{"formula": "Ca2Cr2O5", "sg": "Ima2", "xc": "r²SCAN+U", "largest site-resolved magnetic moment [Bohr magnetons]": 2.35, "magnetic polarization J [T]": 0.00, "energy change from FM to the most stable non-FM ordering [meV per magnetic atom]": -40}
{"formula": "NaBO2", "sg": "R-3m", "xc": "HSE", "calculated electronic band gap [eV]": 5.97}
{"formula": "Ag4MgSnTe4", "sg": "R-3m", "xc": "HSEsol", "net spin moment [Bohr magnetons per atom]": 0.00}
{"formula": "RhO(OH)", "sg": "Pmn21", "xc": "r²SCAN", "enthalpy of formation [eV/atom]": -1.02}